{"compound": "PdAu2", "space_group": "C2/m, #12", "system": "-3.6% uniaxial strain along [010]", "method": "DFT (r2SCAN)", "density of states within about 0.2 eV of the Fermi level [states/eV per atom]": 0.333, "uniaxial stress, positive in tension [GPa]": -1.870}
{"compound": "Ag2NiAl4", "space_group": "R-3m", "method": "LAK", "density of states within about 0.2 eV of the Fermi level [states/eV per atom]": 0.274}
{"compound": "NbAg3Zn2", "space_group": "P4/mmm, #123", "system": "on the lattice of NbPd3Zn2", "method": "BEEF-vdW", "density of states within about 0.2 eV of the Fermi level [states/eV per atom]": 0.514}
{"compound": "Pt7Pd", "space_group": "Fm-3m", "system": "+1.5% biaxial strain in the (001) plane", "method": "DFT (PBEsol)", "density of states within about 0.2 eV of the Fermi level [states/eV per atom]": 1.856, "energy relative to the unstrained cell [meV/atom]": 5.121, "mean in-plane stress, positive in tension [GPa]": 3.408}
{"compound": "PbGe3", "space_group": "P-4m2, #115", "system": "on the lattice of SnGe3", "method": "SCAN", "density of states within about 0.2 eV of the Fermi level [states/eV per atom]": 0.079}
{"compound": "HfNbCPb", "space_group": "P-3m1", "method": "WC", "density of states within about 0.2 eV of the Fermi level [states/eV per atom]": 0.407}
{"compound": "CsTlRuF6", "space_group": "F-43m, #216", "method": "DFT (r2SCAN)", "remark": "doubtful: the average over energy may be far from the value at the Fermi level itself, and can even change the other way", "density of states within about 0.2 eV of the Fermi level [states/eV per atom]": 0.911}
{"compound": "Co7Sn", "space_group": "Fm-3m, #225", "method": "DFT (LDA)", "density of states within about 0.2 eV of the Fermi level [states/eV per atom]": 1.383, "spin polarisation near the Fermi level [%]": -48.33, "largest spin moment on one atom [μB]": 1.522, "magnetocrystalline anisotropy (positive for an easy axis) [meV/atom]": 0.000, "magnetocrystalline anisotropy per volume (positive for an easy axis) [MJ/m³]": 0.000, "orbital moment of the most magnetic element [μB]": 0.074}
{"compound": "ordered Sn0.25Ge0.75", "space_group": "R3m, #160", "system": "at 1.5 GPa", "method": "DFT (PBEsol)", "density of states within about 0.2 eV of the Fermi level [states/eV per atom]": 0.058}
{"compound": "Ba2TiTaO6", "space_group": "Fm-3m, #225", "system": "at 1.5 GPa", "method": "WC", "density of states within about 0.2 eV of the Fermi level [states/eV per atom]": 0.208}
{"compound": "SbBi3", "space_group": "Im-3m, #229", "method": "DFT (LDA)", "density of states within about 0.2 eV of the Fermi level [states/eV per atom]": 0.538}
{"compound": "ordered In0.5Al1.5NP", "space_group": "Cmm2, #35", "system": "on the lattice of InAl3N2As2", "method": "BLYP", "density of states within about 0.2 eV of the Fermi level [states/eV per atom]": 0.212}